Simulation summary

We ran r2SCAN+rVV10 on the reaction GeH3C4H9(g) → GeH2C4H9* + H* (dissociative adsorption) at two bonded surface atoms (bare Si and bare Si) on otherwise H-passivated Si(110) surface (1.25 nm² cell) (remark: not checked against measurements; other bonds change too; the product isn't quite the equation's) and found that its reaction energy ΔE, separated reactants → product is -1.25 eV.
When Ca-doped m-HfO₂ (P21/c), 3.12 cat% Ca, with 1.56% compensating O vacancies (clamped to the polar phase's (111) plane at -2% biaxial strain, in its own lowest orientation, one quasi-random Hf31CaO63 cell) is calculated with r²SCAN (remark: not checked against measurements; the monoclinic phase is strongly distorted), the shortest pseudocubic lattice parameter is 5.038 Å, the second-longest pseudocubic lattice parameter is 5.154 Å and the longest pseudocubic lattice constant is 5.364 Å.
When the reaction [C5H9O2]* + Ru(EtCp)2 → EtCp* + [C5H9O2]Ru(EtCp)* (Ru(EtCp)2 = bis(ethylcyclopentadienyl)ruthenium) at a full inhibitor layer of pivalic acid (bound by tBuCOOH → C5H9O2* + ½ H2; 3.8 per nm²) on bare (0001) face of ruthenium (1.57 nm² cell) is calculated with rev-vdW-DF2//r2SCAN+rVV10 (remark: not checked against measurements; from a constrained structure, not a true saddle), the apparent activation energy relative to the separated reactants is 5.16 eV and the reaction barrier from the adsorbed state is 5.74 eV.
We ran GGA-PBEsol on Cu on the B site in BN in F4̄3m (charge -2) (remark: from a small supercell, whose images affect the defect strongly) and found that its Cu–N distance to the 4 nearest N neighbors is 1.82 Å and its radial force constant kr between Cu and each of its 4 nearest N neighbours is 16.9 eV/Å².
When Rh on the Si site in CoSi in P2₁3 is calculated with RPBE + defect scattering theory (remark: not checked against measurements; only the initial slope, as a whole at.% may add far less; may not be converged with the cell's size; it's magnetic in only some functionals), the dilute-limit defect resistivity per at.% is 816 μΩ cm per at.%.
When the reaction SiHF2* → SiHF* + F* on Si-terminated MnP-type RhSi(011) (axes b < a < c) is calculated with harmonic transition-state theory on RPBE//rev-vdW-DF2, the lg(k_fwd/s⁻¹) at 200 °C is 9.5, the lg(k_fwd/s⁻¹) at 300 °C is 10.1, the lg(k_fwd/s⁻¹) at 400 °C is 10.5 and the log10 kb (s⁻¹ per site, unit coverages) at 300 °C is 8.1.
When Hf on C's site in C in Fd-3m (net spin 1 μB at charge +1 and 0 μB at charge 0) is calculated with HISS, the configuration coordinate displacement ΔQ for the +1/0 transition is 1.29 amu^½ Å and the ΔR_max between charge states +1 and 0 is 0.13 Å.
When the elementary step MoCl₄(ads) + H(ads) → MoCl₃(ads) + HCl(ads) on tetragonal MoSi₂(112) with Si termination is calculated with rev-vdW-DF2 (remark: the barrier may be too low, as DFT didn't follow the whole path), the Mo-Cl bond length in the transition state (breaking bond) is 3.32 Å, the Cl···H distance in the TS geometry (bond making) is 1.32 Å, the magnitude of the TS imaginary frequency with the slab atoms held fixed is 39 cm-1, the net Bader charge of the adsorbate at the transition state is -0.79 e and the zero-point vibrational energy correction to the forward reaction barrier is -0.01 eV.